First-principles data

- Cs3SbS2F4 (P1): DD-r²SCANH with spin-orbit coupling smallest vertical gap relative to the band gap Eg, both from DD-r2SCANH 0.00 eV
- CrB3O6 (Fdd2): GGA-PBE theoretical smallest direct gap 1.55 eV